First-principles data

Compound & Space group & System & Theory & Remark & Result \\
\hline
a Si vacancy with added 2 H near the interface of Si4O5N2 on Si(001) & - & 1.0 Å into the Si from interface 1 & HSE & one site in one model & total spin magnetization in charge state +1 1 μ_B; peak single-atom spin from Hirshfeld population analysis, on Si, in the +1 charge state 0.52 μ_B \\
aqueous cleavage of the In-O bond of In(OH)2(H2O)-OZn(OH)(H2O)2 (a cluster model of an oxide of In, Ga, Zn or Sn, such as IGZO or ITO) by F⁻ & - & 3 additional explicit H₂O, etchant at 1 mol L⁻¹, path starting with binding of the new group at the metal center & LC-ωPBE-D3(BJ)/SMD//B3LYP-D4 & this method missed its lab check; the change with temperature is unreliable; the metal has fewer neighbors than in many solids, so may react far more easily than its film; the metal may hold too few waters; ωB97M-V's barriers on metals are below measured ones; forms with a further bridge, which can be much lower, were left out & base-10 logarithm of the per-bond Eyring rate in s⁻¹ at 80 °C and an etchant concentration of 1 mol L⁻¹ 6.1 \\
interstitial-type H defect near the boundary of non-crystalline HfO2 on non-crystalline SiO2 & - & amorphous HfO2 layer, 0.8 Å away from interface 1, bonded to 1 oxygen when the charge is +1 and to 2 hafnium when it is -1 & HISS & one site in one model; the H stays a proton, with its electrons on the stack's own atoms; the same calculation in HSE06 missed its lab check & effective correlation energy U_eff at charge state 0 -2.49 eV \\
nitrogen outdiffusion at the rhodium (100) surface & - & most weakly bound atom of a 10.4 atoms/nm² N adlayer (6 per cell), the rest remaining adsorbed, from its most stable site at a depth of 2.15–4.3 Å to its most stable subsurface site within 2.15 Å of the surface & BEEF-vdW on rescaled rev-vdW-DF2 geometries & not checked against measurements; a whole plane shifted sideways, so it may depend on the slab's size & overall energy barrier without zero-point correction 0.68 eV \\
reaction SiH3CH3* → CH3* + SiH3* on Si-terminated C54-TiSi2(111) precovered with 3.7 N(CH3)2 per nm² & - & lateral cell area: 1.36 nm² & RPBE//rev-vdW-DF2 & the layer rearranges into a higher form than its reference, and a lower one may exist; it binds differently on the clean surface & TS energy shift, covered minus clean surface, gas-referenced 1.51 eV \\
hydrogenated amorphous silicon (a-Si:H) containing 10% hydrogen (H12Si108 supercell) & - & reaction Si-H + HBr → Si-Br + H2 of one molecule with one Si-H bond, 2-bond average, typical sites & r²SCAN+rVV10 & barely checked against measurements; a learned potential made the glass; probably about 0.2 eV too low, to judge by coupled cluster on molecules; the molecule may have easier ways to react & reaction barrier measured from the molecule's most stable state beside the bond 0.11 eV \\
4H-silicon carbide & P6_3mc, hexagonal & complex of Si-site As and C-site Cl, on the hexagonal site of Si and the quasi-cubic site of C, magnetic moment 0 μB at charge +2 and 1 μB at charge +1, metastable configuration at charge +1 & DD-r²SCAN & such values missed their lab check & energy released on relaxing charge state +2 from the equilibrium geometry of charge state +1 to its own 0.77 eV; S (q = +2, from the q = +1 geometry) 15; ħΩ (charge +2, +2/+1 configuration coordinate) 49 meV; energy released on relaxing charge state +1 from the equilibrium geometry of charge state +2 to its own 0.48 eV; S (q = +1, from the q = +2 geometry) 9.7; ħΩ (charge +1, +2/+1 configuration coordinate) 44 meV \\
non-crystalline Ga-Zn oxide of metal composition Ga:Zn = 5:1 & - & O atom (bonded to 3 Ga; 2.60 Å from the defect) at an O vacancy with one H 3.9 Å away (charge -1; as H on metal; the missing O was bonded to 2 Ga and 2 Zn; the metals nearest to the vacant site are Ga at 1.4 Å, Ga at 1.7 Å, Ga at 2.1 Å, Ga at 3.0 Å and Ga at 3.6 Å) & r²SCAN & not checked against measurements; a learned potential made the glass; metals trap two of the electrons; without the cell's charged background, about 0.2 eV higher per unit of positive charge; with the core hole its sign may differ & ΔEB(O 1s, initial state) with respect to the pristine-film O average -0.25 eV; initial-state O 1s core-level binding energy shift relative to the same atom in the defect-free structure -0.04 eV \\
extra oxygen atom in an interstitial position near the boundary between HfO2 (amorphous) and MoS2 (monolayer) & - & 0.4 Å into the monolayer MoS2 from interface 1, bonded to 3 Hf at charge +1, bonded to 3 Hf at charge -2 & r²SCAN+rVV10 & one site in one model; one charge is only metastable; the glass itself may hold the carrier; includes a wider rearrangement of the stack; the defect moves or rebonds away from this site; not converged with the cell's size; its depth differs with its charge; the same calculation in HSE06 missed its lab check & trap level Et(+1/0) measured from EV of the MoS2 monolayer -0.92 eV \\
the reaction acac* → CH3C(O)CC(CH3)O* + H* on Co/Si-terminated CoSi2(110) & - & acac: acetylacetonate & harmonic transition-state theory on RPBE//rev-vdW-DF2 & - & log10 of the forward rate constant in s⁻¹ at 200 °C 7.3; log10 of the forward rate constant in s⁻¹ at 300 °C 8.4; log10 of the forward rate constant in s⁻¹ at 400 °C 9.2 \\
monoclinic (P21/c) Hf0.5Zr0.5O2 with Gd on 12.5% of the cation sites and compensating vacancies on 3.12% of the O sites & - & clamped to the polar phase's (111) plane at +2% biaxial strain, in its own lowest orientation, one quasi-random Hf14Zr14Gd4O62 cell & HSE06 on r²SCAN+rVV10 geometries & not checked against measurements; the polar phase is strongly distorted & relative energy with respect to the ferroelectric Pca2_1 film 13.7 meV per formula unit \\
gaseous hydrogen cyanide (HCN) & - & C atom (bonded to H and N), isolated molecule & CCSD(T) with a fixed core hole on r²SCAN+rVV10 geometries & - & EB(C 1s) − EB(C 1s of C bonded to 4 H in gas-phase CH4) 2.60 eV \\
gaseous BMe2(acac)⁺ & - & doublet, cation of: (acetylacetonato)dimethylborane & ωB97X-D3(BJ) & - & angle between two B–O bonds 114 degrees \\
amorphous HfO2 on monolayer WSe2 & - & Hf atom (bonded to 6 O at 1.97 to 2.29 Å; 3.3 Å from the defect's centre; 3.2 Å into the amorphous HfO2 from the interface) at an O vacancy with added F (charge +1; 0.5 Å into the amorphous HfO2 from the interface) in a stack & HSE06 ΔSCF on HSE06+D3(BJ) geometries & atoms' shifts narrowly missed their lab check; one small model of the interface; includes a wider rearrangement of the stack; atoms move off their sites; the frozen core made Hf's shifts 21% too large in test molecules & Hf 4f core-level shift with respect to the mean binding energy in the interior of a-HfO2 without the defect -0.21 eV \\
bare Mo(110) & - & Ti atom (bonded to 4 Br, and to 4 Mo of the surface) of intact adsorbed TiBr4, coverage 0.89 per nm² & r²SCAN+rVV10 & partly dissociated, with a bond stretched by over 18%; at best metastable, as a reacted form is lower & d_min(Ti–Br) 2.61 Å; longest Ti-Br bond distance 2.90 Å; closest Ti–Mo contact distance to the surface 2.51 Å; distance from Ti to the farthest surface Mo atom bonded to it 3.25 Å; height h above the top non-H atom of the adsorbate-free slab 2.0 Å \\
SnS-type monolayer of SiGeTe2 (Si and Te above, Ge and Te below) & - & relaxed from a polar initial structure & LDA & not checked against measurements; the polarization's branch is taken from another method; another form is lower than the polar one & in-plane electric polarisation (P_2D) 324 pC/m; mean effective charge of a metal cation over its polar off-centre shift 8.3 e \\